r²SCAN+D3(BJ) run on In3TeSeS (space group Cm) finished: directionally averaged hole effective mass (harmonic mean) = 0.294 m₀